## acid hydrolysis of the Ta–O bond in the Ta2O5 cluster model TaO(OH)2-OTaO(OH)2 by aqueous H3O⁺, 1 further explicit water, etchant at 1 mol/L, hydrolysis
ωB97M-V/SMD//B3LYP-D4 results
remark: this method missed its lab check; in ωB97M-V/SMD it lies below a neighboring minimum, so is no barrier from that side; includes the metal's uptake of water; the metal may hold too few waters; with so few waters the separated reactants lie too high, so the etchant seems too reactive; forms with a further bridge, which can be much lower, were left out
Gibbs energy of the transition state relative to the separated reactants (Ta-O breaks, 25 °C): -4.4 kJ/mol

## aqueous oxidation of the Ge-Ge bond of GeH2(GeH3)-GeH3 (a cluster model of germanium) by H2O2 with HCl, microsolvated by 3 additional waters, 1 M etchant with its components preassociated, oxidation in a single step
ωB97M-V/SMD//B3LYP-D4 results
remark: this method missed its lab check; probably too high, as this functional overestimates saddles with a long O-O bond
Gibbs energy of the transition state relative to the separated reactants (2 Ge-O bonds form, Ge-Ge breaks, O-O breaks and H transfer, 25 °C): 155.0 kJ/mol

## aqueous cleavage of the Si-Cl bond of Si(SiH3)3-Cl (a cluster model of silicon after a halogen's etch) by water (helped by F⁻), reactants plus 3 explicit H2O, etchant conc. 1 M, direct non-adduct route
PBE0-D3(BJ)/SMD//B3LYP-D4 results
remark: this method missed its lab check; no saddle was found, so a constrained structure stands in for it
Gibbs energy of the transition state relative to the separated reactants (Si-O forms, Si-Cl breaks and H transfer, 25 °C): 42.7 kJ/mol

## aqueous-phase Si–Br scission of SiH3-Br by the OH⁻ ion, reactants plus 3 explicit H2O, etchant conc. 1 M, direct non-adduct route
ωB97M-V/SMD//B3LYP-D4 results
remark: this method missed its lab check; no saddle was found, so a constrained structure stands in for it; in ωB97M-V/SMD it lies below a neighboring minimum, so is no barrier from that side
Gibbs energy of the transition state relative to the separated reactants (Si-O forms, Si-Br breaks and H transfer, 25 °C): 29.6 kJ/mol

## Y–O bond cleavage in YCl2(H2O)-OY(OH)2(H2O) (a cluster model of Y2O3) by OH⁻ in aqueous solution, hydrolysis in 1 M etchant with 3 extra explicit solvent waters
ωB97M-V/C-PCM//B3LYP-D4 results
remark: this method missed its lab check; in ωB97M-V/SMD it lies below a neighboring minimum, so is no barrier from that side; includes the metal's uptake of water; the metal may hold too few waters; forms with a further bridge, which can be much lower, were left out
Gibbs energy of the transition state relative to the separated reactants (Y-O breaks, 25 °C): -82.7 kJ/mol

## Ge(GeH3)2(OH)-H oxidation at the Ge-H bond (Ge cluster model, oxidant: H2O2, solvent: water), oxidation in a single elementary step, 1 molar etchant, 3 more waters included explicitly
ωB97M-V/C-PCM//B3LYP-D4 results
remark: this method missed its lab check; probably too high, as this functional overestimates saddles with a long O-O bond
Gibbs energy of the transition state relative to the separated reactants (Ge-O forms, H-O forms, Ge-H breaks, O-O breaks and H transfer, 25 °C): 158.0 kJ/mol

## hydrolytic cleavage of the tin–oxygen bond of the SnO2 model compound Sn(OH)3-OSn(OH)3 by H2O in an aqueous medium, microsolvated by 2 additional waters, hydrolysis in pure water
ωB97M-V/C-PCM//B3LYP-D4 results
remark: this method missed its lab check; in ωB97M-V/SMD it lies below a neighboring minimum, so is no barrier from that side; includes the metal's uptake of water; the metal may hold too few waters; forms with a further bridge, which can be much lower, were left out
Gibbs energy of the transition state relative to the separated reactants (Sn-O breaks, 25 °C): -36.2 kJ/mol

## breaking of the silicon-silicon bond in Si(SiH3)2(OH)-SiH3 (a molecular model of silicon) by liquid water, no further explicit waters, etchant at 1 mol/L, direct path with no adduct
PBE0-D3(BJ)/SMD//B3LYP-D4 results
remark: this method missed its lab check
Gibbs energy of the transition state relative to the separated reactants (Si-O forms, Si-Si breaks and H transfer, 25 °C): 149.6 kJ/mol
Gibbs energy of the product complex relative to the separated reactants (25 °C): -50.3 kJ/mol

## the aqueous cleavage of the Si-Si bond of Si(SiH3)2(OH)-SiH3 (a cluster model of silicon) by water (helped by H3PO4), 3 further explicit waters, etchant at 1 mol/L, direct path with no adduct
LC-ωPBE-D3(BJ)/SMD//B3LYP-D4 results
remark: this method missed its lab check
Gibbs energy of the transition state relative to the separated reactants (Si-O forms, Si-Si breaks and 3 H transfers, 25 °C): 135.8 kJ/mol
Gibbs energy of the product complex relative to the separated reactants (25 °C): -53.6 kJ/mol

## Sn–O bond cleavage in Sn(OH)3-OSn(OH)3 (a cluster model of SnO2) by OH⁻ in aqueous solution, hydrolysis in 1 M etchant with 6 extra explicit solvent waters
PBE0-D3(BJ)/SMD//B3LYP-D4 results
remark: this method missed its lab check; in ωB97M-V/SMD it lies below a neighboring minimum, so is no barrier from that side; includes the metal's uptake of water; the metal may hold too few waters; forms with a further bridge, which can be much lower, were left out
Gibbs energy of the transition state relative to the separated reactants (Sn-O breaks, 25 °C): -109.2 kJ/mol

## Ge–H oxidation in GeH(SiH3)2–H (SiGe cluster model) by H2O2(aq), oxidation in a single elementary step, 1 molar etchant, 3 more waters included explicitly
ωB97M-V/SMD//B3LYP-D4 results
remark: this method missed its lab check; probably too high, as this functional overestimates saddles with a long O-O bond
Gibbs energy of the transition state relative to the separated reactants (Ge-O forms, H-O forms, Ge-H breaks, O-O breaks and 4 H transfers, 25 °C): 163.7 kJ/mol

## aqueous-phase Si–Cl bond breaking induced by the OH⁻ ion in SiH2(SiH3)–Cl (model cluster for halogen-etched silicon), reactants plus 3 explicit H2O, etchant conc. 1 M, direct non-adduct route
DLPNO-CCSD(T)/CBS//B3LYP-D4 plus ωB97M-V/SMD solvation results
remark: this method missed its lab check; no saddle was found, so a constrained structure stands in for it; in ωB97M-V/SMD it lies below a neighboring minimum, so is no barrier from that side
Gibbs energy of the transition state relative to the separated reactants (Si-O forms, Si-Cl breaks and H transfer, 25 °C): 31.2 kJ/mol

## the aqueous oxidation of the Ge-Ge bond of GeH2(GeH3)-GeH3 (a cluster model of germanium) by H2O2 with H3O⁺, 3 further explicit waters, etchant at 1 mol/L, its parts already together, one-step oxidation
ωB97M-V/SMD//B3LYP-D4 results
remark: this method missed its lab check; probably too high, as this functional overestimates saddles with a long O-O bond
Gibbs energy of the transition state relative to the separated reactants (2 Ge-O bonds form, Ge-Ge breaks, O-O breaks and H transfer, 25 °C): 148.3 kJ/mol

## hydrolytic cleavage of the molybdenum–oxygen bond of the MoO3 model compound MoO2(OH)-OMoO2OH by H2O in an aqueous medium, microsolvated by 3 additional waters, hydrolysis in pure water
PBE0-D3(BJ)/SMD//B3LYP-D4 results
remark: this method missed its lab check; in ωB97M-V/SMD it lies below a neighboring minimum, so is no barrier from that side; includes the metal's uptake of water; the metal may hold too few waters; forms with a further bridge, which can be much lower, were left out
Gibbs energy of the transition state relative to the separated reactants (Mo-O breaks, 25 °C): 10.3 kJ/mol

## GeH(GeH3)2-H oxidation at the Ge-H bond (Ge cluster model, oxidant: H2O2, solvent: water), oxidation in a single elementary step, 1 molar etchant, 2 more waters included explicitly
ωB97M-V/SMD//B3LYP-D4 results
remark: this method missed its lab check; probably too high, as this functional overestimates saddles with a long O-O bond
Gibbs energy of the transition state relative to the separated reactants (Ge-O forms, H-O forms, Ge-H breaks, O-O breaks and 3 H transfers, 25 °C): 159.4 kJ/mol